Calculated properties

crystal	functional	ideal work of separation [J/m^2]	shortest interatomic distance across the interface [angstrom]	interface dipole [eV]
F-43m GaP(110) on P63/mmc MoS2(0001)	r2SCAN+rVV10	0.265	3.37	-0.0801